Simulation summary

Compound  Space group  System  Method  Average nearest-neighbor outward relaxation at the defect site [Å]  Largest displacement magnitude among host-lattice atoms [Å]
Li3Sb  #225  neutral antimony vacancy (VSb), 32-atom host supercell  DFT (PBEsol)  -0.074  0.173